Calculated properties

| crystal | symmetry | system | method | remark | result |
|---|---|---|---|---|---|
| AsCuTe | Pmn21 | - | GGA-PBEsol | - | K_0 80 GPa |
| Al3Ru2 | I4/mmm | ε_[100] = +1%, uniaxial | GGA-PBEsol | - | volume per atom 13.5 Å³/atom |
| Cd2Sn2BiAs3 | C2 | - | GGA-PBEsol | - | volume per atom 30.0 Å³/atom |
| Ga3InPSb3 | P3m1 | ε_[1-100] = -2%, uniaxial | r²SCAN | - | average lateral strain 0.498 % |
| AlCuRh | P-3m1 | - | r²SCAN | - | enthalpy of formation -0.61 eV atom⁻¹ |
| CdGe2O5 | C2/c | - | GGA-PBEsol | - | enthalpy of formation -1.58 eV atom⁻¹ |
| BeTe6Zn5 | P3m1 | - | WC | doubtful: it includes the strain energy of another functional's geometry | enthalpy of formation -0.38 eV atom⁻¹ |
| SrSc2HfO6 | R3 | - | HSE | - | volume per atom 12.9 Å³/atom |
| BaBi2LaPt2 | P-3m1 | - | SevenNet-0 (machine-learned potential) | without LO-TO splitting | maximum zone-center phonon frequency (no LO-TO splitting) 128 1/cm |
| AgGa4Ru2 | I4/mmm | - | DFT-LDA | - | density of states within about 0.2 eV of the Fermi energy 0.464 states/eV per atom |
| Al2AsP | R3m | - | r²SCAN | - | calculated density 3.060 g/cm3; mean distance to the closest neighbouring atom 2.399 angstrom; unit-cell parameter a 3.944 angstrom; c 38.64 angstrom; ⟨d⟩ from the P site to its 4 NNs 2.394 angstrom |
| Pd5Pt | P-6m2 | lattice parameters set to PtAg5 values | HISS | - | density of states within about 0.2 eV of the Fermi energy 1.663 states/eV per atom |
| WRu3Al2 | P4/mmm | -2% biaxial strain in the (100) plane | GGA-PBEsol | - | density of states within about 0.2 eV of the Fermi energy 0.500 states/eV per atom; avg. in-plane stress (+ = tension) -7.324 GPa |
| In5PSb4 | R3m | biaxial ε_∥ = -1.5%, (0001) plane | HSE | - | density of states within about 0.2 eV of the Fermi energy 0.028 states/eV per atom; E_strained − E_unstrained 4.759 meV/atom; avg. in-plane stress (+ = tension) -1.563 GPa |
| Zr4In | I4/m | - | DFT-LDA | - | density of states within about 0.4 eV of the Fermi energy 1.175 states/eV per atom |
| SSnTe | C2/m | biaxial ε_∥ = -1.6%, (100) plane | rev-vdW-DF2 | without LO-TO splitting | maximum zone-center phonon frequency (no LO-TO splitting) 271 1/cm |